{"compound": "gaseous ZnMe(OCH2CF3)⁻", "system": "doublet, anion of: methyl(2,2,2-trifluoroethoxo)zinc", "method": "ωB97X-D3(BJ)", "zero-point energy [eV]": 2.190}
{"compound": "vanadium tetraphosphide (VP4)", "space_group": "C2/c", "method": "r²SCAN+rVV10//rev-vdW-DF2", "remark": "not checked against measurements", "formation free energy at 200 °C with harmonic phonons, referenced to solid V and black phosphorus [eV per atom]": -0.407, "formation free energy at 300 °C with harmonic phonons, referenced to solid V and black phosphorus [eV per atom]": -0.401, "formation free energy at 400 °C with harmonic phonons, referenced to solid V and black phosphorus [eV per atom]": -0.395}
{"compound": "a regular Si-Si bond near the interface of SiO2 on Si0.5Ge0.5(001) strained to Si", "system": "1.4 Å into the Si0.5Ge0.5 from interface 1, at a site bonded to 1 Ge + 1 O + 2 Si, Fermi level at the VBM of Si0.5Ge0.5", "method": "HISS", "remark": "one site in one model; not checked against measurements", "E_f(q = +2) relative to the neutral as-built site [eV]": 2.07, "E_f(q = 0) relative to the neutral as-built site [eV]": 0.09, "E_f(q = -1) relative to the neutral as-built site [eV]": 1.22}
{"compound": "O vacancy decorated with 2 F atoms near the amorphous Al2O3/amorphous In3GaZn2O8 interface", "system": "depth in a-Al2O3 = 5.2 Å, relative to interface 1", "method": "HISS", "remark": "one site in one model; a nearby site is lower; a lower state of another sort isn't counted; a lower structure may be missing; not checked against measurements", "energy change on passivation, atoms exchanged with F2 molecules, Fermi level at midgap of amorphous In3GaZn2O8 (negative if exothermic) [eV]": -5.88, "ΔE_rxn for passivation from 2 HF releasing H2 (exothermic negative), at mid-gap EF of amorphous In3GaZn2O8 [eV]": 0.21}
{"compound": "gas-phase reaction CoCp(CO) + Si(OH)(NH2)3 → CoH(OSi(NH2)3)Cp(CO)", "system": "second reactant: a molecular model of a silanol on nitride; surface modeled: silicon nitride", "method": "ωB97X-D3(BJ)", "Co Hirshfeld charge (first reactant) [e]": 0.15, "r(H-O) for the reacting bond of reactant 2 [Å]": 0.96, "Mayer bond index for the H-O bond that reacts in the second reactant": 0.94}
{"compound": "gas-phase reaction GeCpCl3 → GeCl3 + Cp", "method": "ωB97M(2)//PBE0-D3(BJ)", "remark": "not checked against measurements", "BDE_298 [kJ/mol]": 266.5}
{"compound": "amorphous HfO2 with 6.7 OH per nm²", "system": "bis(cyclopentadienyl)dimethylhafnium adsorbed on a full inhibitor layer of (dimethylamino)trimethylsilane (bound by SiMe3(NMe2) + H* → SiC3H9* + C2H7N; 2.5 per nm²), 1.19 nm² cell", "method": "transition-state theory on HSE06-D3(BJ)//r²SCAN+rVV10", "remark": "not checked against measurements; one patch of a glass that a learned potential made; with estimated vibrations", "Arrhenius activation energy of molecular desorption at 250 °C [eV]": 0.76, "decadic logarithm of the molecular desorption rate constant in s⁻¹ at 150 °C": 8.8, "decadic logarithm of the molecular desorption rate constant in s⁻¹ at 250 °C": 10.5, "decadic logarithm of the molecular desorption rate constant in s⁻¹ at 350 °C": 11.7}
{"compound": "gaseous Si(nPr)", "system": "name: propylsilicon", "method": "ωB97M-V//ωB97X-D3(BJ)", "Si 3p character of the vertically ionized orbital [%]": 94, "RMS radius of the vertically ionized orbital [Å]": 1.7}